First-principles data

DFT (PBE) predicts that beta-tin Si [I41/amd, tetragonal] (+4.5% uniaxial strain along [110], other dimensions held) has a lowest optical phonon at the zone centre (negative if imaginary) of 134.4 cm⁻¹.
DFT (PBEsol) gives a two-dimensional structure of NiBr2 a lowest optical phonon at the zone centre (negative if imaginary) of 107.6 cm⁻¹.
SevenNet-0 (machine-learned potential) predicts that Ta8Nb2Ge5 [C2/m] has a lowest optical phonon at the zone centre (negative if imaginary) of 37.53 cm⁻¹.
DFT (PBEsol) gives orthorhombic GeSi3O8 [Immm, orthorhombic] (at 2 GPa) a lowest optical phonon at the zone centre (negative if imaginary) of 195.9 cm⁻¹.
PET-OMAD-S+D3(BJ) (machine-learned potential) gives trigonal Ga2TeSe [P3m1, trigonal] a lowest optical phonon at the zone centre (negative if imaginary) of 25.43 cm⁻¹.
DFT (PBEsol) gives TiSiO4 [F-43m] a lowest optical phonon at the zone centre (negative if imaginary) of 18.76 cm⁻¹, a mean electronic relative permittivity of 2.597, a long-wavelength refractive index (mean over directions) of 1.612 and a birefringence (extraordinary less ordinary index) of 0.000.
PET-MAD-S 1.6 (machine-learned potential) predicts that triclinic InGa2B3As2P4 [P1, triclinic] has a lowest optical phonon at the zone centre (negative if imaginary) of 95.50 cm⁻¹.
SevenNet-l3i5 (machine-learned potential) gives hexagonal Na3Sb (+2.4% biaxial strain in the (11-20) plane) a lowest optical phonon at the zone centre (negative if imaginary) of 38.77 cm⁻¹.